Calculated properties

At the r²SCAN+rVV10 level, the reaction O-H* + Ru(EtCp)2 → O-Ru(EtCp)* + EtCpH (Ru(EtCp)2 = bis(ethylcyclopentadienyl)ruthenium) at a full inhibitor layer of (dimethylamino)dimethyl(3,3,3-trifluoropropyl)silane (bound by SiMe2(C2H4CF3)(NMe2) + H* → SiC5H10F3* + C2H7N; 2.1 per nm²) on amorphous SiO2 with 4.1 OH per nm² (1.45 nm² cell) (remark: an unconfirmed saddle; one patch of a glass that a learned potential made; the slab has a lower form) shows an atoms-in-molecules (AIM) charge of the reacting O atom at the transition state of -1.43 e, an atoms-in-molecules (AIM) charge of the reacting H atom at the transition state of 0.45 e, an atoms-in-molecules (AIM) charge of the reacting Ru atom at the transition state of 0.79 e and an atoms-in-molecules (AIM) charge of the reacting C atom at the transition state of -0.19 e.